1. Ag3HSe2O8 [P-1]: r²SCAN magnetic moment 0.00 μ_B/atom
2. Mg2Be9Si2 [I4/mcm]: r²SCAN magnetic moment 0.00 μ_B/atom